Simulation summary

Formula, Symmetry, Case, Method, Remark, Result
the gas-phase dissociation Ge(SiH3)4 → Ge(SiH3)3 + SiH3, -, -, B2GP-PLYP-D3(BJ)//ωB97X-D3(BJ), not checked against measurements, 0 K bond dissociation energy 3.00 eV
In-Ga-O in the amorphous phase (In:Ga at. ratio 1:5), -, "Ga atom (neighbours O at 1.83, 1.84, 1.85 and 1.87 Å; H at 2.13 Å; nearest metal Ga at 2.78 Å; 2.13 Å from the defect) at interstitial H (charge 0; as H on metal; nearest metals Ga at 2.1 Å, Ga at 2.2 Å, Ga at 2.9 Å, Ga at 2.9 Å and In at 3.1 Å)", r2SCAN, a learned potential made the glass; the structure isn't a minimum in HSE06; this method's Ga and In couplings were 30 to 70% too small in two measured radicals; the isotropic part lacks core polarization; this form is never the stable one in HSE06, isotropic hyperfine parameter for ⁶⁹Ga -103 MHz; smallest-magnitude principal value of the ⁶⁹Ga hyperfine tensor -96.0 MHz; principal ⁶⁹Ga HFCC (middle in magnitude) -104 MHz; ⁶⁹Ga hyperfine principal value (largest in magnitude) -109 MHz
amorphous indium gallium zinc oxide with an atomic ratio of In:Ga:Zn = 10:1:1, -, "O atom (bonded to 4 In; 3.26 Å from the defect) at an O vacancy (charge 0; the missing O was bonded to 4 In; nearest metals In at 1.9 Å, In at 2.1 Å, In at 2.3 Å, In at 2.3 Å and In at 3.4 Å)", LAK on r2SCAN geometries, such values missed their lab check; a learned potential made the glass, C_Q (e²qQ/h) of ¹⁷O 1.46 MHz
Ca-Zn-Al compound CaZn₂Al₂, I4/mmm, "monocrystalline with (111) top facet, current flow along [11̄0], zero surface specularity", r2SCAN + a Boltzmann size-effect model, not checked against measurements; its bulk resistivity comes from a calculation that missed its lab check, resistivity of a 5 nm wide square wire at 295 K 26.2 μΩ·cm; resistivity of a 10 nm wide square wire at 295 K 16.9 μΩ·cm; resistivity of a 20 nm wide square wire at 295 K 12.2 μΩ·cm
ScF₃(100) at its fivefold site, -, "reaction Sc* + 3 F* + 2 CH3OH(g) → Sc vacancy + ScF(OCH3)2(g) + 2 HF(g) at a top Sc atom (originally bonded to 5 F), 1.62 nm² slab cell", r2SCAN+rVV10, this method missed its lab check on which materials etch; the vacancy's form may be peculiar to r2SCAN+rVV10, "overall reaction energy, normalized per atom removed 6.45 eV"
gaseous SnEt3Cl⁺, -, "doublet, cation of: chlorotriethyltin", ωB97X-D3(BJ), -, stockholder (Hirshfeld) charge on Sn 0.64 e; least positive Hirshfeld charge on one ethyl ligand 0.08 e; most positive Hirshfeld charge on one ethyl ligand 0.33 e; stockholder (Hirshfeld) charge on Cl -0.13 e; Hirshfeld spin density on Sn 0.16; lowest Hirshfeld spin population on one ethyl ligand 0.05
bare Cu(111) versus amorphous Si₃N₄ with 4.3 NH₂ and 4.3 NH per nm², -, "initial uptake of HfCl4 after the inhibitor pivalic acid (100 Pa; a layer with a one-molecule gap in each cell wherever it stays), precursor pressure of 10 Pa", transition-state theory on optB88-vdW//r2SCAN+rVV10 (no better than guessing on published processes), "r2SCAN+rVV10 missed its lab check on sticking probabilities; first steps on ideal surfaces, not a film's selectivity; one patch of a glass that a learned potential made; the slab has a lower form; this approach missed its lab check on selectivity; uptake on Cu(111) is rough; uptake on Si3N4 is rough", orders of magnitude by which uptake on Cu(111) is faster than on Si₃N₄ at 250 °C 10.5
SiCl2I adsorbed on Ru/Si-terminated CsCl-type RuSi(110), -, -, rev-vdW-DF2, -, adsorbate net charge from Bader charge analysis -0.04 e; work function change upon adsorption at one adsorbate per 0.97 nm² 0.21 eV; maximum harmonic vibrational wavenumber of the adsorbate 499 cm-1
gamma-InSe, -, "substitutional F on the Se site (FSe), 3a site, 3-fold coordinated by In, average neighbour distance 2.65 Å, at the chemical potentials giving the lowest formation energy, μ_F = -3.79 eV and μ_Se = -1.31 eV referenced to the elements", r2SCAN+rVV10 with HSE06 band edges, not checked against measurements, defect formation energy of the +1 charge state for EF at the valence band edge 0.53 eV; defect formation energy of the 0 charge state for EF at the valence band edge 1.43 eV; defect formation energy of the -1 charge state for EF at the valence band edge 2.22 eV; formation energy (EF = Eg/2) 1.10 eV
CSi, F4̄3m, "CTB on (111), twinned by rotation, polarity preserved", r2SCAN with an RPA correction, not checked against measurements, fault energy per unit area 4.9 mJ/m²
aqueous reaction SiF3(OSi(OSiH3)3) + H3PO4 → SiF3(OP(O)(OH)2) + Si(OH)(OSiH3)3, -, "undissociated solutes at 1 mol L⁻¹ in pure water, no explicit solvent molecules", r2SCAN-D4/SMD//B3LYP-D4, checked against only a few measurements, ΔG at 25 °C 20.1 kJ mol⁻¹
AlMe2(OiPr) adsorbed on bare Ti(0001), -, "coverage 0.84 × 10¹⁴ cm⁻², molecular state", r2SCAN+rVV10, "the slab's magnetism is unchecked; the slab's magnetism is probably much exaggerated; at best metastable, as a reacted form is lower in r2SCAN+rVV10", largest-magnitude change in C-H bond length on adsorption (signed) 0.106 Å